DFT results

Within Boltzmann equation in r2SCAN+U, GaMoO3 [No. 194] (temperature: 300) is found to have a mean width of the phonons, as a share of their frequency, in r2SCAN+U at 300 K of 0.9 % and a share of the lattice thermal conductivity that is tunnelling between modes at 300 K by the Boltzmann equation in r2SCAN+U of 0.53 %.

CaMo2O4 [No. 62] (temperature: 300) was studied in Boltzmann equation in r2SCAN+U, where its mean width of the phonons, as a share of their frequency, in r2SCAN+U at 300 K equals 1.1 % and its share of the lattice thermal conductivity that is tunnelling between modes at 300 K by the Boltzmann equation in r2SCAN+U equals 4.58 %.

Within Boltzmann equation in r2SCAN+U, V2W2O11 [No. 14] (temperature: 300) is found to have a mean width of the phonons, as a share of their frequency, in r2SCAN+U at 300 K of 4.3 % and a share of the lattice thermal conductivity that is tunnelling between modes in r2SCAN+U at 300 K of 48 %.

Within Boltzmann equation in r2SCAN+U, V2Si2O7 [No. 162] (temperature: 300) is found to have a mean width of the phonons, as a share of their frequency, in r2SCAN+U at 300 K of 0.7 % and a share of the lattice thermal conductivity that is tunnelling between modes at 300 K by the Boltzmann equation in r2SCAN+U of 0.74 %.

Within Boltzmann equation in r2SCAN+U, cupromolybdite (Cu3Mo2O9) (temperature: 300) is found to have a mean width of the phonons, as a share of their frequency, in r2SCAN+U at 300 K of 13.2 %.

KMn2FeO6 [No. 63] (temperature: 300) was studied in Boltzmann equation in r2SCAN+U, where its mean width of the phonons, as a share of their frequency, in r2SCAN+U at 300 K equals 1.3 % and its share of the lattice thermal conductivity that is tunnelling between modes at 300 K by the Boltzmann equation in r2SCAN+U equals 3.03 %.

Within Boltzmann equation in r2SCAN+U, Ti4V2O11 [No. 2] (temperature: 300) is found to have a mean width of the phonons, as a share of their frequency, in r2SCAN+U at 300 K of 3.6 % and a share of the lattice thermal conductivity that is tunnelling between modes in r2SCAN+U at 300 K of 27 %.

V6Si2O13 [P-1] (temperature: 300) was studied in Boltzmann equation in r2SCAN+U, where its mean width of the phonons, as a share of their frequency, in r2SCAN+U at 300 K equals 0.9 % and its share of the lattice thermal conductivity that is tunnelling between modes at 300 K by the Boltzmann equation in r2SCAN+U equals 2.36 %.